Calculated properties

With HISS, we obtain for Rb2MnCl4 [I4/mmm] a calculated band gap of 6.08 eV. Calculations on Rh₃Co₂ [I4/mmm, no. 139] with DFT-HSE06 yield an electronic DOS in a window of about ±0.4 eV centered on the Fermi energy of 0.534 states/eV per atom, a spin polarization near the Fermi level of -52.98 % and a largest on-site spin moment of 2.341 Bohr magnetons. Calculations on YLuB₂ [P-1, no. 2] with WC (remark: doubtful: it includes the strain energy of another functional's geometry) yield a ΔE_f of -0.43 eV atom⁻¹. With DFT-HSE06, we obtain for Ca₄PCl₅ [C2/m, no. 12] (-1% uniaxial strain along [100]) a calculated smallest valence-to-conduction band gap at the same k-point of 2.877 eV. With DFT-HSE06, we obtain for ZrAgZn2 [P4/mmm] a calculated band gap of 0.00 eV. Calculations on Rh₄Ga₃Ge [P4/mmm, no. 123] with DFT-r2SCAN yield a C33 of 240.8 GPa, a C44 of 58.43 GPa, a VRH Poisson's ratio of 0.374, a polycrystalline longitudinal elastic wave velocity v_l of 5.161 km s⁻¹, a polycrystalline transverse sound velocity of 2.312 km s⁻¹ and a Debye temperature (elastic) of 324.4 K. Calculations on PtRh₂ [I4/mmm, no. 139] with DFT-PBEsol yield a ΔE_f of -0.02 eV atom⁻¹. With SCAN+rVV10, we obtain for Cr₂FeAl [Pmmm, no. 47] (-2.4% biaxial strain in the (001) plane) (remark: doubtful) a mean atomic volume of 12.0 Å3/atom. With DFT-PBEsol, we obtain for Ag₂AlBS₄ [I-4, no. 82] (-1.5% biaxial strain in the (001) plane) a mean atomic volume of 18.0 Å3/atom. With DFT-PBEsol, we obtain for AgCuTl₂S₄ [I-4, no. 82] a K_0 of 62 GPa. Calculations on WCoCu [Imm2] (on the lattice of WCoPt) with optB88-vdW yield a calculated band gap of 0.00 eV. With BLYP+D3(BJ)-ATM, we obtain for stannite-type Cu₂ZnSiTe₄ a mean atomic volume of 26.2 Å3/atom. With PET-OMat-S (machine-learned potential), we obtain for Zn₃Sn₂SiP₆ [C2, no. 5] a ΔE_f of -0.24 eV atom⁻¹. Calculations on LuTe [P-6m2, no. 187] with DFT (LDA) yield an electronic DOS in a window of about ±0.2 eV centered on the Fermi energy of 0.986 states/eV per atom and an avg. Fermi velocity v_F of 3.778 10⁵ m/s. With DFT-PBEsol, we obtain for Na2Li2SSe [P4mm] (remark: doubtful) a hole conductivity effective mass (directional harmonic mean) of 0.652 m0. With PET-OMAD-S (machine-learned potential), we obtain for ZnTiN₂ [P3m1, no. 156] a lowest q = 0 optical phonon frequency ν_opt (minus sign if imaginary) of 53.01 cm-1.